First-principles data

TiAlN2 [I41/amd], Os migration by the vacancy mechanism, an ordered alloy, on N's site, paired with a vacancy of N; PBEsol on r2SCAN geometries (remark: not checked against measurements); solute-vacancy binding energy (positive if they attract): 1.20 eV
exchange reaction TaI5(g) + BCl3(g) → TaClI4(g) + BCl2I(g); transition-state theory with Eckart tunneling on PBE0-D3(BJ)//ωB97X-D3(BJ) (remark: not checked against measurements); log10 of the rate constant in cm³ molecule⁻¹ s⁻¹ (100 °C, high-pressure limit): -16.8; log10 of the rate constant in cm³ molecule⁻¹ s⁻¹ (200 °C, high-pressure limit): -16.4; log10 of the rate constant in cm³ molecule⁻¹ s⁻¹ (300 °C, high-pressure limit): -16.1; log10 of the rate constant in cm³ molecule⁻¹ s⁻¹ (400 °C, high-pressure limit): -15.9
aqueous Si(OH)F2-OSiH3 + HF reaction (Si–O cleavage, SiO2 cluster model), explicit solvation by 4 further H2O, 1 mol dm⁻³ etchant, by an associative mechanism; DLPNO-CCSD(T)/CBS//B3LYP-D4 plus ωB97M-V/SMD solvation (remark: this method missed its lab check; the change with temperature is unreliable); log10 of the Eyring rate per bond in s⁻¹ (80 °C, 1 mol/L of etchant): 4.0
baddeleyite-type hafnium dioxide, nitrogen–calcium defect pair (N_O–Ca_Hf), charge +2, spin 1/2, on the O site with 3 Hf at a mean 2.08 Å, about C1 symmetry, nucleus: N with 2 O at 1.35 to 1.36 Å, 2 Hf at 2.38 to 2.60 Å and 1 Ca at 2.49 Å, part of the defect and with the most spin; HSE06; principal ¹⁴N hyperfine value (smallest in size): 0.59 MHz; principal ¹⁴N hyperfine value (middle in size): 2.64 MHz; principal ¹⁴N hyperfine value (largest in size): 118 MHz; core-polarization part of the isotropic ¹⁴N hyperfine coupling: -37.9 MHz
a CuInP2S6-type monolayer of CuGaP2S6, relaxed from a polar start, dipole pointing up; r2SCAN (remark: not checked against measurements; another form is lower than the polar one); lattice constant: 5.999 Å; thickness between its outer atomic planes: 3.26 Å; out-of-plane 2D polarization (positive upward): 4.27 pC/m; electrostatic potential step (vacuum above minus below): 0.482 V
TiB2 (titanium diboride) [P6/mmm, hexagonal], vacancy-mediated yttrium diffusion, replacing titanium, with a titanium-site vacancy as its partner; PBEsol on r2SCAN geometries (remark: not checked against measurements; activation energies built on it missed their lab check); migration barrier (within the (001) plane): 5.97 eV; upper bound on the migration barrier (in all three dimensions): 10.70 eV; top of the highest hop in which the guest moves (above the lowest guest-vacancy pair): 4.66 eV
initially bare (100) surface of MgO after O→S exchange of 5.7 per nm², cell area 1.41 nm²; r2SCAN+rVV10 (remark: a rebuilt layer, which a real surface needn't reach; from a provisional projection); mean S-Mg ICOHP (added S bonded to 4 Mg): -1.61 eV; mean S-Mg bond order ICOBI (added S bonded to 4 Mg): 0.24
vapor-phase conversion of IrCl(CO)3 into IrHClI(CO)3 via HI oxidative addition; r2SCAN-D4//ωB97X-D3(BJ) (remark: the same calculation in ωB97M-V missed its lab check on transition metals' reaction enthalpies; the path may end in a higher isomer of the product); reaction enthalpy at 298 K: -67.2 kJ/mol
reaction Ni(CH2CHCH2)(Cp)* → Ni(Cp)* + CH2CHCH2* on Ni-terminated δ-Ni2Si(100) (axes b < a < c) precovered with 22.9 Ni per nm², A = 1.05 nm²; harmonic transition-state theory on optB88-vdW//rev-vdW-DF2 (remark: the same calculation in rev-vdW-DF2 missed its lab check on clean surfaces' barriers; an adsorbate's ring lies on the surface, and has nearly left its metal; an adsorbed state may be short-lived; the barrier may be too high, as the path starts above the reactants' lowest state; the program warned about an electronic state; no saddle was found on the path; may be too fast, as any rise to the separated fragments isn't counted); log10 of the forward rate constant in s⁻¹ (200 °C): 10.1; log10 of the forward rate constant in s⁻¹ (300 °C): 10.8; log10 of the forward rate constant in s⁻¹ (400 °C): 11.2
exchange reaction MoF5(g) + AlH(CH3)2(g) → MoHF4(g) + Al(CH3)2F(g); CCSD(T)//ωB97X-D3(BJ) (remark: not checked against measurements); reaction enthalpy at 298 K: -115.8 kJ/mol
a-Al2O3/1L-MoS2 heterostructure, O atom (bonded to 2 Al at 1.72 to 1.74 Å with an angle of 119°; 3.1 Å from the defect's centre; 1.6 Å into the amorphous Al2O3 from the interface) at an O dangling bond (backed by two Al) (charge -1; 1.1 Å into the amorphous Al2O3 from the interface) in a stack; PBEsol ΔSCF on HSE06+D3(BJ) geometries (remark: atoms' shifts narrowly missed their lab check; one small model of the interface; includes a wider rearrangement of the stack); core-level O 1s binding-energy shift (relative to the mean line inside the amorphous Al2O3 without the defect): -1.91 eV; initial-state part of the O 1s shift (relative to the mean line inside the amorphous Al2O3 without the defect): -1.56 eV; final-state (screening) part of the O 1s shift (relative to the mean line inside the amorphous Al2O3 without the defect): -0.35 eV
short-circuited W(110)/Hf0.5Zr0.5O2(001)/W(110) capacitor with a polar Pca2_1 film, 8 cation planes thick, ordered alloy, bcc W strained to fit the film, abrupt single-domain model, polarization counted from cubic fluorite, with Zr in place of all the outermost cations at its top interface, at the bottom electrode; RPBE on r2SCAN+rVV10 geometries (remark: the same calculation in r2SCAN+rVV10 missed its lab check; includes any change in the interface's bonding); change in the electron barrier on polarization switching (pointing away from the electrode minus toward it): -0.45 eV
Al/P co-doped tetragonal Hf0.5Zr0.5O2 (P42/nmc) with 6.25% Al and 6.25% P on the cation sites, zero pressure, one Hf14Zr14Al2P2O64 SQS; PBEsol (remark: not checked against measurements; the tetragonal cell is distorted, and is tetragonal only on average); computed band gap (counting any defect levels): 4.1 eV
short-circuited Ru(0001)/HfO2(111)/Ru(0001) capacitor with a polar Pca2_1 film, 6 cation planes thick, hcp Ru strained to fit the film, abrupt single-domain model, polarization counted from cubic fluorite, with 1/2 O added for each outermost cation at its top interface; r2SCAN+rVV10 (remark: not checked against measurements); difference between the polarities in the two interfaces' mean electron barrier (polarized up minus down): 0.00 eV; energy difference between the polarities (polarized up minus down): -0.53 J/m²; voltage on the top electrode that makes both polarities equally stable (to first order): 0.78 V
a-InGaZnO (In:Ga:Zn = 1:1:2), metal with a share of the trapped electrons at an O vacancy holding one H (charge -1; with two electrons trapped on metals); HSE06 ΔSCF on r2SCAN geometries (remark: not checked against measurements; a learned potential made the glass; most sites may ionize in a larger cell; some sites include a lasting rearrangement of the glass; most sites are probably less stable than at charge +1); scatter (1σ) of the core-level Zn 2p binding-energy shift (over 14 sites where that is Zn): 0.29 eV
HfSi2 (hafnium disilicide) [Cmcm, orthorhombic], free-standing 0.73 nm thick (001) film, at 300 K, for charge transport in the [1-10] direction in a slab of 4 atomic planes; RPBE on rescaled r2SCAN geometries (remark: not checked against measurements); ballistic conductance per width (Fermi level shifted by -0.2 eV): 4.64 G₀/nm; ballistic conductance per width (Fermi level shifted by -0.1 eV): 4.97 G₀/nm; ballistic conductance per width (Fermi level shifted by +0.1 eV): 4.34 G₀/nm; ballistic conductance per width (Fermi level shifted by +0.2 eV): 3.98 G₀/nm
wurtzite Al0.67Sc0.33N co-doped with Ca (8.33% of cation sites) and Ti (8.33% of cation sites), stress-free, Al24Sc16Ti4Ca4N48 SQS supercell, one configuration, monodomain; HSE06 (remark: the same calculation in r2SCAN+rVV10 missed its lab check; uncertain, as one strain is very soft); piezoelectric constant d31: -13.5 pm/V; piezoelectric constant d15: -1.9 pm/V
a-InGaZnO (In:Ga:Zn = 3:2:1), In atom (bonded to 5 O; 2.49 Å from the defect) at interstitial H (charge -1; as a hydroxyl; nearest metals Ga at 2.3 Å, In at 2.5 Å, Ga at 2.5 Å, In at 2.6 Å and In at 2.9 Å); r2SCAN (remark: such values missed their lab check, which had only other elements; a learned potential made the glass; metals trap two of the electrons, and in HSE06 such forms are almost never as stable as charge +1; includes a lasting rearrangement of the glass); quadrupole coupling C_Q of ¹¹⁵In: 198 MHz; field-gradient asymmetry η: 0.49
the product complex of the gas-phase ligand exchange Al(CH3)2Cl + SiH2I2 → Al(CH3)2I + SiH2ClI, singlet; ωB97X-D3(BJ); entropy at 298 K and 1 bar relative to the separated reactants: -163.5 J/(mol K); total Hirshfeld charge on the first reactant's atoms: 0.04 e
C [Fd-3m], As on C's site next to interstitial C, charge 0, spin 1/2, about Cs symmetry, nucleus: C with 3 C at 1.33 to 1.45 Å and 1 As at 2.01 Å, part of the defect, 1.33 Å from the atom with the most spin; r2SCAN on HSE06 geometries (remark: its atoms moved far from the named sites); net spin on the atom (in its Voronoi cell): -0.004 electrons
beta-Ga2O3 [C2/m], interstitial Zn, charge +2, no free-carrier scattering, 1e20 defects/cm³; r2SCAN + T-matrix and Boltzmann transport (remark: this method missed its lab check on dopants that give free carriers; the defect's scattering is probably a little low; the longest shear waves are probably too slow); mean phonon-defect scattering rate (1 THz): 1.2 ns⁻¹
the aqueous cleavage of the Zr-O bond of Zr(OH)3-OZr(OH)3 (a cluster model of ZrO2) by HF, 4 further explicit waters, etchant at 1 mol/L, a path on which the metal first binds the new group; ωB97M-V/SMD//B3LYP-D4 (remark: this method missed its lab check; includes the metal's uptake of water; the metal may hold too few waters; forms with a further bridge, which can be much lower, were left out); electronic energy of the third intermediate relative to the separated reactants (with the bond whole and a new group other than water on the metal): -173.5 kJ/mol; electronic energy of the fourth transition state relative to the separated reactants (Zr-O breaks): -164.1 kJ/mol; electronic energy of the product complex relative to the separated reactants: -187.1 kJ/mol
the reaction Co(iPr-amd)2* + O* → Co(CH3CH(CH2)NC(CH3)NCH(CH3)CH3)(iPr-amd)* + OH* on Co(0001), iPr-amd: N,N'-diisopropylacetamidinate; harmonic transition-state theory on RPBE//rev-vdW-DF2; log10 of the forward rate constant in s⁻¹ (200 °C, per site at unit coverages): 0.2; log10 of the forward rate constant in s⁻¹ (300 °C, per site at unit coverages): 2.4; log10 of the forward rate constant in s⁻¹ (400 °C, per site at unit coverages): 4.0; log10 of the backward rate constant in s⁻¹ (300 °C, per site at unit coverages): 7.6
the gas-phase dissociation Ni(allyl)(hfac) → Ni(allyl) + hfac, hfac: hexafluoroacetylacetonato; r2SCAN-D4//ωB97X-D3(BJ) (remark: not checked against measurements); bond dissociation energy at 0 K: 5.31 eV